DFT results

crystal, space group, case, theory, remark, result
ZrMgSb(001) slab, "P4/nmm, tetragonal", 14.7 Å thick layer, HSE12+SOC, doubtful: it includes the strain energy of another functional's geometry, E_surf 0.64 J/m²
ordered Nb3Se0.75S0.25, "Fm-3, cubic", -, SevenNet-l3i5 (machine-learned potential), -, modulus of rigidity (Hill average) 57.24 GPa; polycrystalline Young's modulus (Hill) 156.2 GPa; highest Γ-point phonon frequency of the simulation cell 239.5 cm^-1; enthalpy of mixing ΔH_mix from the Pm-3n end members Nb3S and Nb3Se -1.575 meV/atom; Hill-averaged Poisson ratio 0.365; polycrystalline P-wave velocity 5.623 km s⁻¹